Computed values

CaIrO3-type Ga2O3 in Cmcm by MACE-MPA-0 (machine-learned potential) -> energy per atom referenced to the R$\bar{3}$c structure 238.0 meV per atom
cubic perovskite rubidium lead trichloride in Pm$\bar{3}$m by r2SCAN -> energy per atom referenced to the R$\bar{3}$c structure 35.06 meV per atom
hexagonal N (nitrogen) in P6$_{3}$/mmc by PET-MAD-S 1.6+D3(BJ) (machine-learned potential) -> energy per atom referenced to the R$\bar{3}$c structure 9.68 meV per atom
rhombohedral KBe$_{2}$BO$_{3}$F$_{2}$ in R32, relaxed from the R32 structure by PBEsol -> energy per atom referenced to the R$\bar{3}$c structure 0.00 meV per atom
CO2 in Cmce by LDA -> energy per atom referenced to the R$\bar{3}$c structure -1.33 meV per atom